First-principles data

At the PBEsol on HSE06 geometries level, a P dopant on an O site (PO) in indium gallium zinc oxide (InGaZnO$_{4}$) (No. 10) (Ga and Zn ordered in rows, charge +2, spin 1/2, on the O site with 2 Ga and 2 Zn at a mean 2.03 Å, about C1 symmetry, nucleus: P with 1 O at 1.61 Å, 1 Zn at 2.30 Å and 2 Ga at 2.32 Å, part of the defect and with the most spin) (remark: this charge is never the stable one; the isotropic part lacks core polarization; in a test radical the isotropic part was over 25% off the all-electron value) shows an isotropic component of the phosphorus-31 hyperfine tensor of 112 MHz and a ³¹P dipolar HFC A$_{dip}$ (A∥ = A$_{iso}$ + 2A_dip) of 180 MHz.